DFT results

Crystal & System & Functional & Remark & Result \\
\hline
a-SiO$_2$ surface with OH coverage of 4.1 nm⁻² & etch step (*O)2SiF2 + HF(g) + MeOH(g) → (*O)SiF3 + *OH + CH3OH(g) (HF breaking the Si-O back bond, with MeOH as the proton's relay; once the site has reacted with 1 HF), Si site, starting coordination 2 F (1.57, 1.58 Å) + 2 O (1.60, 1.61 Å), rupture of the 1.61 Å bond, lateral cell area 1.45 nm² & HSE06-D3(BJ)//r2SCAN+rVV10 & not checked against measurements; one patch of a glass that a learned potential made; one site of one small amorphous model; the surface is metastable, as it has a lower form & co-adsorption energy of both molecules before reaction (negative if bound) -1.54 eV; reaction energy (from the separated reactants to the separated products) -0.56 eV; reaction energy (from the separated reactants to the adsorbed products, before desorption) -1.18 eV; desorption energy of the gaseous product 0.62 eV \\
Si(110), with one H on each top Si atom & etch step (*Si)(*SiH)SiF2 + HF(g) + HF(g) → (*SiH)SiF3 + *SiH + HF(g) (HF breaking the Si-Si back bond, with a second HF as the proton's relay; once the site has reacted with 1 HF), 1.25 nm² cell & HSE06-D3(BJ)//r2SCAN+rVV10 & not checked against measurements & co-adsorption energy of both molecules before reaction (negative if bound) -0.66 eV; reaction energy (from the separated reactants to the separated products) -1.76 eV; reaction energy (from the separated reactants to the adsorbed products, before desorption) -1.84 eV; desorption energy of the gaseous product 0.09 eV \\
a-Si$_3$N$_4$ (4.3 F nm⁻², 4.3 NH nm⁻²) & etch step (*N)SiF3 + HF(g) + NH3(g) → *NH + NH3(g) + SiF4(g) (HF breaking the last Si-N back bond, with NH3 as the proton's relay; once the site has reacted with 2 HF), Si site with initial Si-F bond lengths of 1.57, 1.58 and 1.58 Å and Si-N of 1.67 Å, cleavage of the 1.67 Å bond, 1.16 nm² surface cell & rev-vdW-DF2//r2SCAN+rVV10 & not checked against measurements; one patch of a glass that a learned potential made; one site of one small amorphous model; the surface is metastable, as it has a lower form & co-adsorption energy of both molecules before reaction (negative if bound) -1.31 eV \\